Simulation summary

Within r2SCAN, La4Al2O9 (P2_1/c, monoclinic) is found to have an energy offset between the first and second valence bands of 0.00 eV.
Within r2SCAN, Li10AuN3 (P-6m2) is found to have an energy offset between the first and second valence bands of 0.15 eV.